Compound & Symmetry & Functional & Crystallographic density D$_x$ [g/cm^3] & Formation energy with respect to competing phases [meV/atom] & Atomisation energy per atom [eV/atom] & N(E$_F$) [per eV per atom] \\
\hline
ordered Hf$_{1.875}$Zr$_{0.125}$CN & P1, #1 & r²SCAN & 12.78 & 9 & 7.82 & 0.20 \\